Computed values

vdW-DF3-opt2 run on Al2Cu8Ga in P-1 finished: density of states N(E) averaged over approximately E_F ± 0.4 eV = 0.276 states/eV per atom
r2SCAN+rVV10 run on CrPt9Sc2 in P4/mmm, neutral boron at an interstitial site (B_i), 24-atom supercell finished: density of states N(E) averaged over approximately E_F ± 0.4 eV = 0.657 states/eV per atom, spin polarisation near the Fermi level = 33.01 %, net spin magnetisation per cell = 6.249 μB, largest atomic spin magnetic moment = 3.451 μB